[PBEsol] InNiGe in F-43m, no. 216: E_f = -0.16 eV atom⁻¹
[HSE06] (001)-oriented Mg₅Rh₆Cu surface in Immm, no. 71, 6.5 Å film: work function φ = 4.46 eV
[optPBE-vdW] LaZrSi in P4/nmm, no. 129, point defect Hf_Zr, 1 in 8: DOS within ~0.4 eV of EF = 1.196 states/eV per atom
[PBEsol] Ta3WC3 in R3m, neutral W interstitial, 28-atom cell, from the pure elements: formation enthalpy = 9.45 eV
[r2SCAN+D4] (11-20)-oriented ordered Ga₀.₇₅Al₀.₂₅P₀.₇₅Sb₀.₂₅ surface in R3m, no. 160, 7.9 Å film (remark: doubtful: it includes the strain energy of another functional's geometry): E_surf = 0.81 J/m²
[HSE06] AgCl in R3m, S substituting for Cl (site 2 of 3), 1 in 12 (remark: doubtful: a hybrid seldom loses a moment, so this one has probably kept a false state from its start): calculated widest band gap in the vicinity of the Fermi level = 2.223 eV, calculated occupied-unoccupied gap = 0.000 eV, net spin magnetic moment per cell = 0.000 μ_B, maximum local spin moment = 0.000 μ_B [expt.: undoped AgCl (Fm-3m): band gap = 3.25 eV (indirect)]
[r2SCAN] CaGeO₃ in C2/c, no. 15, neutral point defect Ca_Ge, 40-atom cell: calculated widest band gap in the vicinity of the Fermi level = 2.314 eV, calculated occupied-unoccupied gap = 0.800 eV
[PBEsol] CsRb4Br5 in I4/mmm: K0 = 13 GPa
[HISS] (100)-oriented Cu₃Ge surface in I4/mmm, no. 139, 7.3 Å film: DOS within ~0.2 eV of EF = 0.217 states/eV per atom
[r2SCAN] (001)-oriented Zr₂Ti₄MoN₇ surface in C2/m, no. 12, 13.5 Å film: DOS within ~0.2 eV of EF = 0.500 states/eV per atom
[PBEsol] BeCu2SnSe4 in I-4, Bi substituting for Sn, 1 in 4: substitution energy E_sub = 0.99 eV
[PET-OMAD-S (machine-learned potential)] ordered Sn₀.₇₅Ge₀.₂₅Te₀.₃₇₅Se₀.₆₂₅ in I4/mmm, no. 139: K0 = 47 GPa
[PBEsol] (010)-oriented ordered Rb₀.₄Na₀.₆Br surface in C2/m, no. 12, 4.5 Å film: E_vac − E_CBM = 1.67 eV
[HSE06] (001)-oriented SrCoGe₂O₆ surface in C2/c, no. 15, 10.5 Å film: ionisation energy = 6.22 eV
[PBEsol] CaMgCu in P4/nmm, no. 129, point defect Au_Cu, 25% Au: DOS within ~0.4 eV of EF = 0.560 states/eV per atom
[PBEsol] Mn₂HfWO₈ in Cmmm, no. 65, point defect N_O (next to 2 Mn and 1 W), 1 in 16 (remark: not the ground state): substitution energy E_sub = 2.88 eV
[PBEsol] ordered Na₀.₅Li₀.₅Mg₂InSe₄ in Pm, no. 6: V/N = 27.0 Å³ per atom
[r2SCAN] (100)-oriented YSc₄N₅ surface in I4/m, no. 87, 7.2 Å film: ionisation energy = 3.62 eV
[r2SCAN] Cd₅ZnS₂Se₄ in Cm, no. 8: a-axis length = 15.62 Å, unit cell dimension b = 4.214 Å, lattice parameter c = 10.06 Å
[rev-vdW-DF2] Ga₆Al₂N₇P in P3m1, no. 156, point defect As_N (site 3 of 7), 3.57% As: DOS within ~0.4 eV of EF = 0.042 states/eV per atom
[r2SCAN] (100)-oriented TiWSi₄ surface in C2/m, no. 12, 13.6 Å film: DOS within ~0.2 eV of EF = 0.481 states/eV per atom
[MACE-MPA-0 (machine-learned potential)] Ba₂TiRuO₆ in P4/mmm, no. 123, neutral point defect Ti_Ru, 40-atom cell, from the pure elements: formation enthalpy = -6.94 eV
[MS0] ordered Mg₀.₂₅Cd₀.₂₅Zn₀.₅O in I-4, no. 82, neutral point defect v_Mg, 32-atom cell: calculated widest band gap in the vicinity of the Fermi level = 0.875 eV, calculated occupied-unoccupied gap = 0.875 eV
[optB88-vdW] (001)-oriented Hf₈Al surface in I4/mmm, no. 139, 4.3 Å film (remark: doubtful: it includes the strain energy of another functional's geometry): E_surf = 1.76 J/m²
[mBEEF] (001)-oriented pyrite-type PdN₂ surface, 9.7 Å film: work function φ = 4.35 eV
[r2SCAN] HfZrW2C4 in C2/m, (010) surface, 7.9 Å film: E_surf = 3.05 J/m²
[r2SCAN+rVV10] (0001)-oriented Fe₃As surface in P6₃/mmc, no. 194, 6.3 Å film: DOS within ~0.2 eV of EF = 0.599 states/eV per atom, spin polarisation near the Fermi level = -49.99 %, maximum local spin moment = 3.054 μ_B
[PBEsol] NbFe₃Ga₂ in P-3m1, no. 164: C13 = 130.0 GPa, C33 = 397.7 GPa, C44 = 94.57 GPa, maximum local spin moment = 0.767 μ_B, VRH Poisson's ratio = 0.291, longitudinal wave speed cL in a polycrystal = 6.310 km s⁻¹
[r2SCAN] (110)-oriented MgSc₃Pd₂ surface in P4/mmm, no. 123, 9.5 Å film: E_surf = 1.23 J/m²
[r2SCAN+rVV10] SnZnS₂ in P6₃mc, no. 186, ultrathin sheet, 1 layer: nearest-neighbor distance averaged over all atoms = 2.413 Å, out-of-plane distance between the outermost atoms = 4.558 Å, a-axis length = 3.809 Å
[r2SCAN] Cu₂PS₄ in I-42m, no. 121, point defect As_P, 1 in 8: DOS within ~0.4 eV of EF = 0.698 states/eV per atom
[optPBE-vdW] Mn₂PtNi₅ in Pbam, no. 55, neutral point defect v_Mn, 32-atom cell: DOS within ~0.4 eV of EF = 1.218 states/eV per atom, spin polarisation near the Fermi level = 8.58 %, net spin magnetic moment per cell = 33.14 μ_B, maximum local spin moment = 3.154 μ_B